[a learned potential (on structures that it relaxed and DFT didn't)] ZnCaOSe in #186, ion: Se, by: vacancy, directions: 1: ML-potential V_Se hopping barrier E_mig for the easiest percolating pathway = 1.40 eV